{"compound": "wurtzite AlN", "space_group": "P6_3mc", "system": "Sc_Al-Y_Al associate, charge -1, spin 1/2, about C1 symmetry, nucleus: Al with 4 N at 1.85 to 1.90 Å, 3.16 Å from the atom with the most spin", "method": "DD-PBE0 on HSE06 geometries", "remark": "the isotropic part lacks core polarization", "a_iso(²⁷Al) [MHz]": 24.9, "b(²⁷Al) = (A_∥ − A_iso)/2 [MHz]": 0.93}
{"compound": "α-Al2O3", "space_group": "R-3c", "system": "La_Al-Zr_Al associate, charge -1, spin 1, about C1 symmetry, nucleus: Al with 6 O at 1.85 to 2.01 Å, 3.47 Å from the atom with the most spin", "method": "PBEsol on HSE06 geometries", "remark": "the isotropic part lacks core polarization", "a_iso(²⁷Al) [MHz]": 9.49, "b(²⁷Al) = (A_∥ − A_iso)/2 [MHz]": 0.63}